Relaxed structures from a DFT study of these cases:
- C on Si's site with added H near the interface of SiO2 on 4H-SiC(11-20)
- C on Si's site near the interface of SiO2 on 4H-SiC(11-20)

They can include metastable forms and reference structures, such as a clean host or a free molecule. Learned potentials proposed many of the starting structures, and made any amorphous part.

A periodic cell (C81H5O57Si105, charge +1), relaxed in r2SCAN:
248
Lattice="10.6618 0 0 0 10.0772 0 0.455 0.5969 26.1351" pbc="T T T"
C 8.104 2.117 0.521
Si 2.805 0.16 0.619
C 2.822 2.081 0.587
C 6.419 9.523 0.611
Si 8.12 0.215 0.708
Si 4.572 5.191 0.717
C 4.553 7.08 0.658
C 10.05 7.224 0.734
Si 6.344 7.627 0.658
Si 1.018 2.635 0.764
Si 6.331 2.727 0.767
C 0.934 4.532 0.776
C 6.337 4.598 0.816
Si 9.922 5.355 0.782
C 1.087 9.516 0.754
Si 1.175 7.671 0.884
Si 9.022 2.732 2.134
Si 0.127 0.173 2.221
Si 5.45 0.152 2.159
Si 3.699 2.671 2.183
C 3.687 4.554 2.241
C 7.271 7.11 2.22
Si 3.72 7.714 2.247
Si 9.047 7.773 2.227
C 3.676 9.618 2.195
C 9.015 9.66 2.227
C 5.464 2.04 2.259
C 0.121 2.057 2.261
C 9.029 4.622 2.271
Si 1.913 5.164 2.284
Si 7.251 5.226 2.306
C 1.984 7.034 2.369
Si 2.804 0.168 3.745
C 2.797 2.06 3.742
C 8.137 2.089 3.723
C 6.359 9.617 3.727
Si 8.13 0.196 3.756
Si 1.016 2.681 3.791
Si 6.355 2.683 3.782
C 1.02 4.562 3.818
C 6.353 4.573 3.817
Si 4.581 5.2 3.78
Si 9.914 5.214 3.807
C 4.614 7.1 3.775
C 9.917 7.116 3.78
Si 1.038 7.72 3.818
Si 6.381 7.733 3.762
C 1.03 9.61 3.764
Si 0.137 0.167 5.305
Si 5.468 0.167 5.284
C 0.133 2.058 5.327
C 5.469 2.06 5.321
Si 3.69 2.683 5.291
Si 9.022 2.692 5.292
C 3.693 4.573 5.322
C 9.024 4.579 5.343
Si 1.918 5.202 5.335
Si 7.248 5.208 5.337
C 1.926 7.098 5.346
C 7.257 7.104 5.313
Si 3.704 7.723 5.305
Si 9.027 7.733 5.308
C 3.692 9.612 5.295
C 9.017 9.625 5.304
Si 2.804 0.166 6.835
Si 8.131 0.173 6.842
C 2.803 2.06 6.839
C 8.132 2.066 6.845
C 4.591 7.099 6.845
C 9.919 7.104 6.847
Si 6.363 7.726 6.843
C 6.356 9.615 6.839
Si 1.024 2.683 6.859
Si 6.356 2.686 6.857
C 1.031 4.572 6.875
C 6.363 4.575 6.877
Si 4.588 5.204 6.855
Si 9.917 5.207 6.872
Si 1.034 7.725 6.861
C 1.025 9.613 6.853
C 5.469 2.062 8.406
C 10.793 2.06 8.407
Si 3.69 2.682 8.377
Si 9.019 2.684 8.388
C 3.707 4.571 8.403
C 9.027 4.572 8.427
Si 1.929 5.202 8.399
Si 7.254 5.205 8.406
C 1.929 7.098 8.397
C 7.255 7.101 8.391
Si 3.703 7.721 8.373
Si 9.029 7.727 8.367
C 3.69 9.61 8.384
C 9.016 9.617 8.394
Si 5.467 10.245 8.38
Si 10.794 10.245 8.387
C 2.791 2.053 9.909
C 8.133 2.071 9.946
Si 1.018 2.678 9.944
Si 6.352 2.684 9.949
C 1.04 4.566 9.936
Si 4.591 5.199 9.943
Si 9.941 5.203 9.95
C 4.599 7.094 9.909
C 9.936 7.095 9.886
Si 1.041 7.728 9.915
Si 6.369 7.725 9.919
C 1.014 9.615 9.937
C 6.348 9.616 9.936
Si 2.792 10.239 9.915
Si 8.129 10.238 9.936
C 6.389 4.573 9.967
Si 3.657 2.675 11.441
C 1.939 7.096 11.448
Si 3.709 7.71 11.426
Si 9.055 7.676 11.4
C 5.439 2.069 11.496
C 10.773 2.056 11.511
Si 9.027 2.707 11.473
C 3.673 4.558 11.484
Si 1.893 5.204 11.473
Si 7.301 5.205 11.498
C 7.282 7.099 11.469
C 3.669 9.601 11.468
C 9.013 9.574 11.496
Si 10.777 10.238 11.476
Si 5.434 10.256 11.462
C 9.145 4.623 11.597
C 10.042 6.813 12.826
C 2.706 2.039 12.921
C 9.975 5.192 12.916
C 4.65 7.036 12.915
C 8.085 2.048 12.982
Si 6.327 2.688 13.047
C 6.379 4.577 13.025
C 0.902 4.654 13.019
Si 4.588 5.156 13.009
Si 1.089 7.688 12.996
Si 6.373 7.759 12.962
C 0.956 9.574 13.025
C 6.297 9.636 13.009
Si 2.736 10.223 12.992
Si 8.069 10.231 12.995
Si 0.984 2.736 13.051
H 9.348 7.114 13.625
C 9.173 4.722 14.275
Si 3.546 2.592 14.446
Si 9.008 2.796 14.363
Si 3.822 7.674 14.392
Si 7.314 5.307 14.461
C 2.051 7.2 14.53
C 3.694 9.517 14.483
Si 10.706 10.219 14.534
C 5.341 2.039 14.573
C 10.712 2.035 14.583
C 3.7 4.496 14.581
Si 1.95 5.326 14.577
C 7.189 7.18 14.572
C 8.948 9.639 14.559
Si 5.416 10.226 14.589
Si 8.754 7.901 15.023
H 8.5 10.186 15.406
H 2.849 2.081 15.641
O 6.481 4.955 15.823
Si 10.028 5.34 15.849
O 4.664 7.234 15.773
O 3.032 9.482 15.808
O 8.399 2.469 15.865
O 5.433 2.681 15.892
O 0.964 5.098 15.851
O 0.534 9.442 15.884
O 6.129 9.456 15.87
O 0.286 2.455 15.991
Si 4.997 4.284 15.991
O 9.674 6.971 15.971
Si 6.16 7.817 16.046
Si 1.775 8.394 15.976
Si 9.61 2.857 16.906
O 9.513 4.481 17.121
O 1.655 7.577 17.346
O 4.4 4.647 17.428
O 6.912 7.476 17.44
O 9.554 2.127 18.302
Si 7.157 8.11 18.948
O 8.608 8.846 18.945
Si 4.564 4.29 18.996
Si 1.732 7.779 18.952
O 5.855 9.047 19.148
O 3.306 8.054 19.197
O 3.964 2.838 19.274
O 0.622 8.902 19.327
O 6.13 4.301 19.365
O 3.741 10.449 19.608
O 1.409 6.464 19.841
Si 9.287 2.124 19.902
O 3.771 5.351 19.892
Si 4.402 9.029 19.863
Si 9.833 9.2 19.983
Si 3.296 1.751 20.24
O 1.7 1.964 20.239
O 7.743 2.427 20.211
O 7.2 7.066 20.161
O 9.696 0.665 20.396
O 10.173 3.211 20.694
Si 6.863 3.688 20.678
Si 2.48 5.695 20.8
Si 0.988 2.965 21.294
O 7.743 4.854 21.347
O 1.77 4.376 21.377
O 9.714 8.414 21.376
O 4.588 8.64 21.414
Si 7.181 6.338 21.614
O 3.708 1.786 21.798
O 5.773 3.267 21.765
O 3.02 6.602 22.032
O 5.661 6.354 22.175
Si 4.411 7.362 22.395
Si 4.987 2.205 22.675
O 8.126 6.998 22.742
O 0.996 2.299 22.777
Si 8.992 8.359 22.818
O 5.901 0.925 22.974
O 7.99 9.581 23.124
Si 7.189 0.664 23.918
O 8.075 2.028 23.925
O 4.417 7.894 23.913
O 10.039 3.775 24.045
O 10.145 8.288 23.957
O 4.529 2.883 24.052
Si 0.855 3.13 24.159
O 2.224 4.015 24.334
O 7.589 4.563 24.434
Si 8.643 3.305 24.744
Si 3.634 3.666 25.126
Si 3.965 8.352 25.382
Si 10.308 8.982 25.401
O 6.476 10.469 25.377
O 4.317 5.094 25.532
Si 7.768 5.795 25.505
O 7.451 7.419 25.464
O 0.975 9.955 25.527
O 3.876 9.991 25.482
O 9.154 10.115 25.523
O 0.759 2.451 25.633
H 6.014 2.881 25.742
O 9.378 5.647 25.683
O 2.477 7.741 25.703
H 1.915 5.527 26.041

A periodic cell (C81H5O57Si105, charge +1), relaxed in r2SCAN:
248
Lattice="10.6618 0 0 0 10.0772 0 0.455 0.5969 26.1351" pbc="T T T"
C 8.105 2.119 0.519
Si 2.806 0.161 0.614
C 2.824 2.083 0.583
C 6.42 9.524 0.607
Si 8.121 0.217 0.705
Si 4.573 5.192 0.713
C 4.553 7.082 0.655
C 10.051 7.226 0.736
Si 6.345 7.629 0.654
Si 1.02 2.637 0.76
Si 6.332 2.729 0.763
C 0.934 4.534 0.774
C 6.338 4.6 0.813
Si 9.923 5.357 0.781
C 1.088 9.518 0.751
Si 1.176 7.673 0.881
Si 9.023 2.734 2.131
Si 0.127 0.176 2.216
Si 5.45 0.154 2.154
Si 3.699 2.673 2.178
C 3.687 4.556 2.238
C 7.271 7.112 2.218
Si 3.721 7.717 2.242
Si 9.048 7.775 2.226
C 3.677 9.621 2.191
C 9.015 9.662 2.225
C 5.464 2.042 2.256
C 0.121 2.059 2.258
C 9.029 4.625 2.27
Si 1.913 5.166 2.281
Si 7.251 5.228 2.303
C 1.984 7.036 2.367
Si 2.804 0.171 3.74
C 2.797 2.063 3.739
C 8.137 2.092 3.722
C 6.36 9.62 3.722
Si 8.13 0.199 3.752
Si 1.015 2.683 3.786
Si 6.354 2.686 3.778
C 1.019 4.565 3.817
C 6.352 4.576 3.815
Si 4.58 5.203 3.776
Si 9.913 5.216 3.807
C 4.614 7.102 3.772
C 9.917 7.118 3.782
Si 1.038 7.723 3.815
Si 6.382 7.736 3.757
C 1.03 9.612 3.76
Si 0.137 0.171 5.299
Si 5.468 0.17 5.278
C 0.132 2.061 5.324
C 5.467 2.063 5.317
Si 3.689 2.686 5.286
Si 9.02 2.696 5.29
C 3.691 4.576 5.32
C 9.022 4.583 5.345
Si 1.916 5.205 5.333
Si 7.246 5.211 5.335
C 1.926 7.101 5.344
C 7.257 7.107 5.31
Si 3.704 7.726 5.3
Si 9.027 7.736 5.31
C 3.693 9.615 5.29
C 9.017 9.628 5.3
Si 2.804 0.17 6.828
Si 8.131 0.176 6.835
C 2.8 2.064 6.835
C 8.13 2.07 6.844
C 4.59 7.102 6.841
Si 6.364 7.73 6.837
C 1.025 9.617 6.847
C 6.356 9.618 6.833
Si 1.021 2.688 6.855
Si 6.353 2.689 6.852
C 1.026 4.576 6.875
C 6.359 4.578 6.875
Si 4.585 5.207 6.852
Si 9.913 5.21 6.877
C 9.919 7.107 6.857
Si 1.033 7.729 6.857
C 5.464 2.065 8.4
C 10.789 2.067 8.404
Si 3.685 2.686 8.371
Si 9.014 2.691 8.389
C 3.698 4.575 8.399
C 9.021 4.578 8.436
Si 1.921 5.206 8.399
Si 7.247 5.208 8.405
C 1.927 7.103 8.395
C 7.257 7.103 8.384
Si 3.703 7.727 8.365
Si 9.029 7.731 8.379
C 3.691 9.614 8.377
C 9.018 9.62 8.385
Si 5.468 10.248 8.372
Si 10.793 10.253 8.377
C 2.784 2.059 9.904
C 8.127 2.075 9.944
Si 1.011 2.685 9.942
Si 6.344 2.685 9.944
C 1.028 4.575 9.94
Si 4.58 5.201 9.939
C 4.605 7.096 9.896
C 9.936 7.1 9.92
Si 1.034 7.74 9.902
Si 6.378 7.728 9.91
C 1.017 9.623 9.925
C 6.353 9.618 9.925
Si 2.795 10.247 9.905
Si 8.133 10.243 9.922
C 6.373 4.574 9.961
Si 9.927 5.207 9.97
Si 3.651 2.684 11.435
C 1.95 7.1 11.423
Si 3.74 7.718 11.41
Si 9.055 7.696 11.438
C 5.428 2.066 11.487
C 10.764 2.066 11.506
Si 9.009 2.704 11.483
C 3.653 4.566 11.482
Si 1.868 5.201 11.484
Si 7.277 5.202 11.495
C 7.284 7.098 11.456
C 3.677 9.608 11.457
C 9.022 9.584 11.469
Si 5.444 10.255 11.454
Si 10.779 10.253 11.453
C 9.111 4.624 11.614
C 2.698 2.065 12.919
C 4.641 7.033 12.903
C 8.068 2.022 12.978
Si 6.316 2.676 13.04
C 6.357 4.558 13.012
C 0.863 4.677 13.029
Si 4.577 5.152 13.006
C 9.869 5.169 12.966
C 9.795 6.804 13.012
Si 6.369 7.737 12.954
Si 1.353 7.835 12.96
C 0.994 9.616 13.002
C 6.299 9.623 12.992
Si 8.078 10.206 12.979
Si 2.778 10.265 12.989
Si 0.959 2.741 13.058
H 10.697 7.005 13.637
C 9.123 4.638 14.296
Si 8.975 2.739 14.381
Si 3.878 7.68 14.415
C 8.995 9.483 14.43
Si 3.544 2.597 14.45
Si 7.282 5.275 14.458
C 7.185 7.135 14.52
C 2.088 7.214 14.533
Si 8.913 7.632 14.543
C 3.717 9.524 14.483
Si 10.684 10.19 14.519
C 5.333 2.034 14.568
C 10.691 2.006 14.578
C 3.69 4.501 14.58
Si 1.943 5.319 14.577
Si 5.448 10.22 14.589
H 8.503 9.824 15.354
H 2.832 2.082 15.634
O 6.465 4.936 15.83
O 0.962 5.073 15.842
Si 10.013 5.298 15.843
O 9.685 6.91 15.824
O 4.729 7.251 15.769
O 3.055 9.49 15.805
O 6.189 9.453 15.844
O 8.388 2.401 15.886
O 5.406 2.675 15.891
O 0.552 9.459 15.874
O 0.277 2.423 15.981
Si 4.981 4.281 15.998
Si 6.264 7.808 16.01
Si 1.787 8.419 15.984
Si 9.605 2.815 16.91
O 9.516 4.44 17.124
O 1.666 7.583 17.339
O 4.378 4.639 17.432
O 6.938 7.457 17.437
O 9.576 2.093 18.311
Si 7.17 8.102 18.932
Si 4.564 4.283 18.998
Si 1.738 7.777 18.95
O 8.614 8.849 18.958
O 5.864 9.039 19.135
O 3.313 8.046 19.194
O 3.969 2.829 19.277
O 0.63 8.899 19.328
O 6.133 4.293 19.356
O 3.746 10.441 19.605
O 1.415 6.457 19.831
Si 9.296 2.11 19.907
O 3.777 5.343 19.901
Si 4.415 9.021 19.852
Si 9.84 9.195 19.989
Si 3.301 1.741 20.24
O 1.705 1.959 20.24
O 7.751 2.422 20.204
O 7.202 7.063 20.156
O 9.706 0.657 20.42
O 10.177 3.205 20.695
Si 6.869 3.683 20.669
Si 2.482 5.693 20.799
Si 0.992 2.962 21.292
O 7.743 4.85 21.342
O 1.771 4.374 21.378
O 9.729 8.402 21.381
O 4.598 8.635 21.406
Si 7.183 6.336 21.605
O 3.712 1.777 21.798
O 5.778 3.259 21.757
O 3.02 6.604 22.029
O 5.663 6.35 22.174
Si 4.415 7.36 22.388
Si 4.992 2.202 22.67
O 8.125 6.995 22.739
O 1 2.297 22.777
Si 8.996 8.352 22.815
O 5.905 0.922 22.973
O 7.998 9.578 23.123
Si 7.195 0.661 23.913
O 8.079 2.027 23.924
O 4.417 7.895 23.907
O 4.532 2.885 24.046
O 10.042 3.777 24.044
O 10.143 8.28 23.961
Si 0.857 3.131 24.156
O 2.225 4.017 24.333
O 7.591 4.563 24.433
Si 8.645 3.305 24.74
Si 3.637 3.666 25.12
Si 3.966 8.353 25.376
Si 10.308 8.981 25.4
O 6.479 10.47 25.373
O 4.319 5.095 25.529
Si 7.77 5.796 25.501
O 7.452 7.42 25.462
O 0.976 9.954 25.524
O 3.876 9.992 25.478
O 9.156 10.116 25.522
O 0.76 2.451 25.63
H 6.015 2.881 25.738
O 9.378 5.649 25.683
O 2.478 7.742 25.701
H 1.915 5.529 26.039

A periodic cell (C81H5O57Si105, charge +1), relaxed in r2SCAN:
248
Lattice="10.6618 0 0 0 10.0772 0 0.455 0.5969 26.1351" pbc="T T T"
C 8.099 2.119 0.522
Si 2.8 0.161 0.616
C 2.817 2.083 0.586
C 6.414 9.524 0.609
Si 8.115 0.217 0.707
Si 4.566 5.192 0.715
C 4.547 7.082 0.657
C 10.046 7.226 0.738
Si 6.338 7.628 0.655
Si 1.013 2.636 0.761
Si 6.326 2.728 0.764
C 0.928 4.533 0.777
C 6.332 4.6 0.814
Si 9.917 5.357 0.782
C 1.083 9.518 0.755
Si 1.171 7.673 0.882
Si 9.016 2.733 2.132
Si 0.12 0.175 2.219
Si 5.443 0.154 2.154
Si 3.692 2.672 2.181
C 3.68 4.556 2.24
C 7.265 7.112 2.218
Si 3.714 7.716 2.244
Si 9.041 7.775 2.225
C 3.67 9.62 2.194
C 9.009 9.662 2.226
C 5.457 2.042 2.257
C 0.114 2.059 2.26
C 9.023 4.624 2.272
Si 1.907 5.165 2.284
Si 7.244 5.228 2.304
C 1.978 7.036 2.37
Si 2.796 0.17 3.742
C 2.79 2.062 3.742
C 8.13 2.092 3.723
C 6.352 9.619 3.723
Si 8.122 0.199 3.751
Si 1.008 2.682 3.789
Si 6.347 2.686 3.779
C 1.012 4.564 3.82
C 6.345 4.575 3.816
Si 4.573 5.202 3.779
Si 9.906 5.216 3.807
C 4.606 7.102 3.775
C 9.91 7.117 3.781
Si 1.03 7.722 3.817
Si 6.373 7.735 3.756
C 1.022 9.612 3.763
Si 0.129 0.17 5.302
Si 5.458 0.17 5.277
C 0.125 2.06 5.328
C 5.46 2.062 5.318
Si 3.681 2.684 5.289
Si 9.014 2.696 5.29
C 3.684 4.575 5.323
C 9.016 4.583 5.346
Si 1.909 5.203 5.336
Si 7.239 5.21 5.335
C 1.916 7.099 5.349
C 7.247 7.107 5.308
Si 3.693 7.725 5.302
Si 9.016 7.737 5.303
C 3.683 9.614 5.293
C 9.008 9.627 5.299
Si 2.794 0.168 6.832
Si 8.12 0.179 6.829
C 2.794 2.062 6.839
C 8.124 2.072 6.845
C 4.576 7.1 6.845
C 9.909 7.106 6.847
Si 6.348 7.73 6.831
C 6.346 9.618 6.831
Si 1.016 2.685 6.86
Si 6.345 2.689 6.854
C 1.021 4.574 6.88
C 6.352 4.577 6.876
Si 4.576 5.204 6.856
Si 9.909 5.208 6.875
Si 1.024 7.728 6.863
C 1.016 9.615 6.852
Si 9.009 7.737 8.348
C 5.459 2.064 8.402
C 10.785 2.063 8.411
Si 3.679 2.681 8.379
Si 9.013 2.693 8.388
C 3.694 4.57 8.405
C 9.018 4.581 8.435
Si 1.916 5.2 8.407
Si 7.24 5.205 8.404
C 1.908 7.097 8.406
C 7.239 7.104 8.378
Si 3.683 7.722 8.371
C 3.679 9.61 8.381
C 9.006 9.624 8.38
Si 5.453 10.249 8.369
Si 10.788 10.249 8.384
C 2.784 2.051 9.912
C 8.127 2.089 9.947
Si 6.339 2.685 9.949
C 1.027 4.568 9.948
Si 4.576 5.193 9.948
C 4.572 7.089 9.905
C 9.91 7.108 9.903
Si 1.037 7.735 9.931
Si 6.326 7.73 9.885
C 1.01 9.614 9.934
C 6.338 9.619 9.919
Si 2.79 10.237 9.919
Si 8.109 10.27 9.901
Si 1.01 2.675 9.954
C 6.378 4.573 9.964
Si 9.926 5.199 9.97
Si 8.879 7.798 11.259
C 7.23 7.09 11.433
Si 3.7 7.701 11.438
C 10.773 2.046 11.522
C 5.434 2.057 11.492
Si 3.652 2.665 11.45
Si 9.026 2.705 11.494
C 3.665 4.548 11.49
Si 1.884 5.189 11.498
Si 7.293 5.189 11.499
C 1.922 7.086 11.475
C 3.669 9.591 11.467
C 8.998 9.611 11.454
Si 5.432 10.246 11.461
Si 10.791 10.227 11.478
C 9.144 4.637 11.628
H 10.224 6.999 11.987
C 2.712 2.023 12.933
C 4.644 7.02 12.911
C 8.081 2.024 12.984
Si 6.328 2.669 13.044
C 6.379 4.552 13.012
Si 4.593 5.141 13.014
C 9.974 5.156 13.011
Si 6.364 7.732 12.962
C 0.982 9.55 13.022
C 6.299 9.617 12.993
Si 2.757 10.208 13.008
Si 8.072 10.213 12.991
Si 0.986 2.711 13.078
C 0.909 4.632 13.053
C 10.047 6.792 13.059
Si 1.165 7.675 13.083
C 9.175 4.633 14.301
Si 9.003 2.736 14.386
Si 7.333 5.273 14.445
Si 3.885 7.656 14.434
C 9.013 9.487 14.417
Si 3.563 2.572 14.459
C 7.273 7.13 14.476
Si 9.023 7.638 14.473
C 3.722 9.499 14.505
Si 10.703 10.177 14.526
C 5.356 2.02 14.575
C 10.71 1.989 14.595
C 3.724 4.474 14.588
Si 1.981 5.293 14.614
C 2.117 7.17 14.586
Si 5.452 10.205 14.597
H 8.506 9.786 15.346
H 2.86 2.063 15.651
O 4.804 7.228 15.747
O 6.506 4.936 15.813
Si 10.054 5.291 15.848
O 9.749 6.905 15.775
O 6.23 9.439 15.83
O 3.073 9.451 15.837
O 8.399 2.415 15.886
O 5.449 2.665 15.893
O 0.995 5.02 15.87
O 0.566 9.433 15.876
O 0.285 2.406 16
Si 5.024 4.271 15.992
Si 6.336 7.793 15.984
Si 1.796 8.383 16.005
Si 9.612 2.82 16.917
O 9.531 4.448 17.131
O 4.423 4.639 17.426
O 7 7.447 17.418
O 1.653 7.567 17.371
O 9.564 2.099 18.318
Si 7.195 8.086 18.92
Si 4.576 4.293 18.996
Si 1.735 7.782 18.974
O 8.625 8.858 18.965
O 5.874 8.999 19.118
O 3.306 8.066 19.212
O 3.954 2.853 19.281
O 0.638 8.912 19.35
O 6.142 4.288 19.371
O 3.808 10.46 19.6
Si 4.434 9.02 19.85
Si 9.301 2.117 19.916
O 3.79 5.369 19.882
O 1.416 6.464 19.861
Si 9.845 9.206 20
O 7.233 7.049 20.148
Si 3.313 1.742 20.237
O 1.713 1.933 20.243
O 7.757 2.42 20.229
O 9.711 0.666 20.434
O 10.195 3.212 20.689
Si 6.874 3.681 20.686
Si 2.499 5.691 20.8
Si 1.009 2.953 21.286
O 1.808 4.355 21.365
O 7.754 4.845 21.357
O 9.73 8.409 21.388
O 4.613 8.638 21.407
Si 7.199 6.335 21.603
O 3.713 1.78 21.799
O 5.779 3.264 21.773
O 3.039 6.595 22.035
O 5.679 6.356 22.17
Si 4.428 7.362 22.388
Si 4.989 2.202 22.676
O 8.133 6.992 22.744
O 1.002 2.299 22.777
Si 8.997 8.353 22.82
O 5.901 0.921 22.977
O 7.994 9.574 23.13
Si 7.191 0.66 23.916
O 8.075 2.024 23.928
O 4.422 7.896 23.909
O 10.037 3.776 24.045
O 10.144 8.281 23.966
O 4.525 2.879 24.054
Si 0.853 3.131 24.155
O 2.219 4.019 24.336
O 7.585 4.561 24.435
Si 8.641 3.304 24.741
Si 3.631 3.666 25.122
Si 3.963 8.353 25.375
Si 10.304 8.982 25.403
O 6.473 10.47 25.376
O 4.313 5.094 25.532
Si 7.764 5.795 25.502
O 7.446 7.42 25.463
O 0.971 9.955 25.528
O 3.871 9.992 25.481
O 9.15 10.115 25.526
O 0.755 2.451 25.631
H 6.009 2.88 25.74
O 9.372 5.649 25.684
O 2.474 7.743 25.703
H 1.909 5.528 26.042

A periodic cell (C81H5O57Si105, charge +1), relaxed in r2SCAN:
248
Lattice="10.6618 0 0 0 10.0772 0 0.455 0.5969 26.1351" pbc="T T T"
C 8.1 2.119 0.526
Si 2.8 0.162 0.621
C 2.817 2.083 0.592
C 6.414 9.524 0.613
Si 8.115 0.217 0.711
Si 4.567 5.192 0.72
C 4.548 7.082 0.66
C 10.046 7.226 0.742
Si 6.339 7.628 0.66
Si 1.013 2.637 0.768
Si 6.326 2.729 0.769
C 0.928 4.534 0.783
C 6.333 4.6 0.82
Si 9.917 5.357 0.789
C 1.082 9.518 0.759
Si 1.171 7.673 0.887
Si 9.016 2.734 2.138
Si 0.121 0.175 2.224
Si 5.444 0.154 2.16
Si 3.693 2.673 2.186
C 3.681 4.556 2.245
C 7.265 7.112 2.224
Si 3.715 7.716 2.249
Si 9.042 7.775 2.233
C 3.671 9.62 2.199
C 9.009 9.662 2.232
C 5.458 2.042 2.262
C 0.115 2.059 2.265
C 9.023 4.625 2.279
Si 1.908 5.166 2.289
Si 7.245 5.228 2.311
C 1.978 7.036 2.375
Si 2.797 0.17 3.747
C 2.791 2.062 3.746
C 8.13 2.092 3.728
C 6.353 9.619 3.729
Si 8.123 0.198 3.758
Si 1.009 2.683 3.794
Si 6.348 2.685 3.784
C 1.014 4.564 3.824
C 6.347 4.575 3.822
Si 4.575 5.202 3.784
Si 9.907 5.216 3.815
C 4.607 7.102 3.78
C 9.911 7.118 3.79
Si 1.032 7.722 3.823
Si 6.375 7.735 3.764
C 1.023 9.612 3.768
Si 0.13 0.169 5.307
Si 5.46 0.169 5.284
C 0.125 2.06 5.331
C 5.461 2.062 5.323
Si 3.682 2.685 5.293
Si 9.014 2.695 5.295
C 3.686 4.575 5.327
Si 1.911 5.204 5.339
Si 7.241 5.211 5.342
C 7.249 7.107 5.317
Si 3.696 7.725 5.309
Si 9.02 7.736 5.318
C 3.685 9.614 5.297
C 9.01 9.627 5.306
C 9.017 4.583 5.354
C 1.918 7.1 5.354
Si 2.795 0.167 6.836
Si 8.123 0.174 6.84
C 2.793 2.062 6.841
C 8.124 2.07 6.847
C 4.581 7.101 6.85
Si 6.355 7.729 6.844
C 6.347 9.617 6.838
Si 1.016 2.685 6.861
Si 6.346 2.688 6.858
C 1.022 4.573 6.881
C 6.355 4.577 6.883
Si 4.581 5.206 6.859
Si 9.91 5.212 6.885
C 9.91 7.107 6.866
Si 1.026 7.727 6.87
C 1.016 9.615 6.855
C 5.456 2.063 8.404
C 10.782 2.061 8.41
Si 3.679 2.683 8.377
Si 9.011 2.694 8.386
C 3.698 4.572 8.408
Si 1.922 5.206 8.4
Si 7.242 5.21 8.412
C 1.916 7.099 8.408
C 7.244 7.103 8.39
Si 3.692 7.723 8.378
Si 9.018 7.726 8.391
C 3.68 9.611 8.384
C 9.007 9.618 8.39
Si 5.455 10.244 8.377
Si 10.785 10.244 8.388
C 9.019 4.581 8.45
C 2.781 2.052 9.911
C 8.11 2.083 9.928
Si 1.012 2.678 9.941
Si 6.331 2.689 9.945
C 1.031 4.566 9.935
C 4.585 7.097 9.914
C 9.916 7.099 9.941
Si 1.027 7.723 9.934
Si 6.361 7.722 9.917
C 1.007 9.611 9.936
C 6.339 9.616 9.927
Si 2.785 10.236 9.918
Si 8.11 10.257 9.912
C 6.377 4.576 9.974
Si 4.573 5.206 9.95
Si 9.944 5.205 9.975
Si 3.649 2.68 11.44
Si 3.695 7.706 11.437
Si 9.033 7.787 11.439
C 8.988 9.652 11.449
C 5.425 2.062 11.489
C 10.767 2.051 11.507
Si 9.004 2.631 11.467
C 3.644 4.561 11.491
Si 1.858 5.202 11.476
Si 7.282 5.2 11.51
C 1.911 7.095 11.477
C 7.288 7.096 11.453
C 3.663 9.6 11.467
Si 5.428 10.245 11.458
Si 10.779 10.244 11.469
C 9.155 4.566 11.644
C 2.722 2.052 12.929
C 4.643 7.029 12.906
C 8.059 2.031 12.977
Si 6.306 2.675 13.041
C 0.832 4.595 13.016
C 6.358 4.556 13.01
C 9.937 4.709 12.957
Si 4.574 5.157 13.008
H 9.937 6.268 12.968
C 9.945 7.358 13.008
Si 6.375 7.732 12.956
Si 1.092 7.791 13.016
C 1.001 9.649 13.022
C 6.29 9.62 12.995
Si 2.763 10.24 13.002
Si 8.061 10.22 12.99
Si 0.985 2.659 13.064
C 9.178 4.591 14.257
Si 8.973 2.669 14.401
Si 7.308 5.288 14.424
Si 3.852 7.665 14.409
Si 3.553 2.592 14.461
C 7.264 7.145 14.496
C 2.061 7.192 14.528
Si 8.992 7.761 14.547
C 3.706 9.508 14.495
C 8.952 9.604 14.504
Si 10.688 10.2 14.535
C 5.34 2.027 14.575
C 10.705 2.005 14.607
C 3.699 4.496 14.582
Si 1.952 5.319 14.603
Si 5.436 10.204 14.596
H 8.464 10.013 15.395
H 2.839 2.078 15.644
O 4.759 7.227 15.735
O 6.502 4.934 15.798
Si 10.051 5.304 15.822
O 9.712 6.897 15.785
O 6.193 9.436 15.84
O 3.043 9.453 15.819
O 8.378 2.407 15.904
O 5.424 2.679 15.892
O 0.986 5.027 15.866
O 0.539 9.424 15.873
O 10.935 2.428 16.011
Si 5.01 4.289 15.989
Si 6.292 7.79 15.988
Si 1.773 8.376 15.981
Si 9.599 2.839 16.924
O 9.492 4.467 17.091
O 1.649 7.557 17.349
O 4.424 4.654 17.428
O 6.953 7.442 17.425
O 9.554 2.14 18.331
Si 7.173 8.087 18.921
Si 4.574 4.295 18.998
Si 1.729 7.774 18.954
O 8.609 8.851 18.957
O 5.862 9.013 19.127
O 3.297 8.066 19.197
O 3.942 2.857 19.274
O 0.622 8.896 19.329
O 6.139 4.278 19.371
O 3.784 10.461 19.59
O 1.415 6.455 19.844
Si 4.416 9.025 19.846
Si 9.293 2.121 19.931
O 3.792 5.37 19.888
Si 9.833 9.197 19.988
O 7.216 7.05 20.148
Si 3.304 1.745 20.233
O 1.704 1.94 20.246
O 7.75 2.417 20.25
O 9.709 0.661 20.413
O 10.186 3.209 20.714
Si 6.866 3.683 20.696
Si 2.495 5.693 20.797
Si 1.006 2.955 21.297
O 1.802 4.359 21.366
O 7.743 4.851 21.36
O 9.723 8.411 21.384
O 4.589 8.645 21.404
Si 7.186 6.341 21.606
O 3.713 1.777 21.793
O 5.768 3.272 21.781
O 3.026 6.601 22.032
O 5.667 6.365 22.172
Si 4.414 7.37 22.388
Si 4.982 2.201 22.679
O 8.125 7 22.742
O 1.009 2.3 22.786
Si 8.994 8.358 22.82
O 5.9 0.924 22.978
O 7.994 9.582 23.129
Si 7.189 0.663 23.92
O 8.072 2.028 23.931
O 4.412 7.901 23.91
O 10.037 3.775 24.048
O 10.141 8.285 23.965
O 4.514 2.872 24.057
Si 0.854 3.133 24.163
O 2.217 4.025 24.344
O 7.587 4.564 24.44
Si 8.64 3.306 24.746
Si 3.629 3.667 25.129
Si 3.961 8.354 25.38
Si 10.303 8.982 25.406
O 6.473 10.47 25.379
O 4.316 5.093 25.535
Si 7.765 5.796 25.509
O 7.448 7.42 25.468
O 0.97 9.956 25.532
O 3.87 9.993 25.485
O 9.15 10.116 25.529
O 0.755 2.453 25.637
H 6.009 2.882 25.744
O 9.374 5.647 25.69
O 2.474 7.743 25.708
H 1.909 5.529 26.047
